DFT results

compound, system, functional, remark, density of states N(E) averaged over approximately EF ± 0.2 eV [states/eV per atom]
AsP, "(11-20) film, ca. 9 Å thick, outermost arsenic exchanged for antimony", PBE, "doubtful: the cells may differ in a second way, such as a distortion that only some of them made, so their differences needn't come from the stated change", 0.140